compound, system, theory, remark, "segregation energy at the most stable site, relative to an interstitial site in bulk CuAl2 (negative = favourable) [eV]"
interstitial H at the (101)[010] symmetric tilt grain boundary in θ-CuAl2, one solute atom per 0.92 nm², RPBE, not checked against measurements; a lower structure of the clean boundary exists, -0.07